Computed values

RPBE on rescaled r²SCAN geometries run on ruthenium metal in P6_3/mmc, brittle cleavage along a (0001) sheet of In solutes occupying Ru lattice sites, 3.95 In atoms/nm² (1 per 4 primitive surface cells), charge-neutral supercell, cleaved between atomic layers 2.13 Å apart (remark: not checked against measurements; may be of another magnetic state) finished: relaxed work of separation W_sep (both surfaces combined) = 3.46 J/m^2
r²SCAN run on VSi2 in P6222, cleavage on the (0001) plane, C40 structure, cut between atomic planes 2.11 Å apart, with V and Si outermost on both sides (remark: not checked against measurements; r2SCAN probably overstates the clean faces' magnetism) finished: work of cleavage into two relaxed (1×1) surfaces = 4.15 J/m^2, sum of the unrelaxed surface energies of the two cleavage faces (γ1 + γ2) = 4.26 J/m^2, σ_max of the rigid traction–separation curve = 39.0 GPa, displacement jump at peak traction = 0.51 Å, ideal work of separation per severed bond (no relaxation) = 0.79 eV
r²SCAN+rVV10 on r²SCAN geometries run on bismuth oxyselenide in I4/mmm, cleavage along the (001) plane, anti-ThCr2Si2-type structure, a cut that shares one atomic plane's atoms between the two sides, with O outermost on both sides (remark: not checked against measurements; the clean faces are a reconstruction, which may need heat to form; may depend on the slab's thickness) finished: work of cleavage into two relaxed (1×1) surfaces = 2.89 J/m^2
PBEsol on rescaled r²SCAN geometries run on hafnium disilicide in Cmcm, cleavage along the (110) plane, C49 structure, axes c < a < b, cut between atomic planes 0.70 Å apart, with Si outermost on both sides, reconstructed in a cell of 3.64 × 15.05 Å (remark: not checked against measurements; may be of another magnetic state; may depend on the slab's thickness; the slab may have begun to change phase, so it may depend on the thickness) finished: relaxed W_sep (two-surface total, lowest-energy r2SCAN geometry found) = 4.07 J/m^2
r²SCAN run on indium(III) phosphide in F-43m, cleavage along the (111) plane, stepped cut, 8.35 Å × 8.35 Å cell with a cell angle of 60° (remark: not checked against measurements; may depend on the slab's thickness) finished: relaxed W_sep (two-surface total, lowest-energy r2SCAN geometry found) = 1.788 J/m^2
RPBE on rescaled r²SCAN geometries run on CuAu in P4/mmm, cleavage on the (110) plane, L10 structure, with a stepped cut in a cell of 2.84 × 7.18 Å (remark: not checked against measurements) finished: relaxed W_sep (two-surface total, lowest-energy r2SCAN geometry found) = 1.731 J/m^2